When a Ga atom (bonded to 5 O; to 4 O without the defect; 2.82 Å from the defect) at an O vacancy holding two H (charge +2; as one H on metal and a hydroxyl; the missing O was bonded to 2 In, 1 Ga and 1 Zn; nearest metals Ga at 2.0 Å, In at 2.2 Å, Zn at 2.5 Å, In at 2.5 Å and Zn at 3.2 Å) in InGaZnO$_4$ (amorphous) is calculated with HSE06 on r2SCAN geometries (remark: such values missed their lab check; a learned potential made the glass), the ⁷¹Ga QCC (C_Q) is 21.7 MHz.